Computed values

Crystal	Symmetry	Case	Theory	Substitution energy E$_{sub}$ [eV]
ordered ZnS$_{0.5}$Te$_{0.5}$	Cm, no. 8	Te-site Sb (SbTe) (site 2 of 3), site fraction 1/9	MACE-MPA-0+D3(BJ) (machine-learned potential)	1.3